{"compound": "clean (010) face of orthorhombic NiSi (Pnma, shortest axis b)", "system": "surface Ni atom (bonded to 3 Si, and to N of the adsorbate; level with the adsorbate-free surface's top heavy atom) beside intact adsorbed NO, at a coverage of 0.89/nm²", "method": "r²SCAN ΔSCF on r²SCAN+rVV10 geometries", "remark": "its lab check passed, but had no case like this; the thin slab distorts; the surface is metastable, as it has a lower form; at best metastable, as a reacted form is lower", "Ni 2p3/2 BE shift from the substrate signal [eV]": -1.05, "initial-state contribution to the Ni 2p3/2 core-level shift relative to the substrate peak [eV]": -0.83, "final-state contribution to the Ni 2p3/2 core-level shift relative to the substrate peak [eV]": -0.22}